DFT-PBEsol predicts that a calcium-for-rubidium substitution (CaRb) in rubidium trifluoromethoxide (RbCOF<sub>3</sub>) (#14) (doped with 12.5% calcium) has a ⟨d<sub>NN</sub>⟩ (dopant site, 15-fold coordination) of 3.028 Å and an atomic volume change ΔΩ/Ω<sub>0</sub> of 4.694 %.